Computed values

Within DFT-r2SCAN, tetragonal TaFeNiGa [I-4m2, tetragonal] is found to have an average DOS within approximately ±0.4 eV of the Fermi level of 0.326 states/eV per atom, a spin polarization near the Fermi level of 28.49 % and a largest atomic spin magnetic moment of 1.523 μB.

Within DFT-HSE06, trigonal Hf₂TiPt₉ [P-3m1, trigonal] (-2.25% biaxial strain in the (0001) plane) is found to have an average DOS within approximately ±0.4 eV of the Fermi level of 0.269 states/eV per atom, an energy difference ΔE with respect to the unstrained lattice of 26.71 meV atom⁻¹ and a ⟨σ∥⟩ (tension positive) of -12.93 GPa.

Within DFT-r2SCAN, La2STeH2 [P-3m1] is found to have a static dielectric constant κ of 15.2.

tetragonal LaNiP [I4₁md, tetragonal] was studied in MACE-MPA-0 (machine-learned potential), where its V/N equals 19.1 Å³ per atom.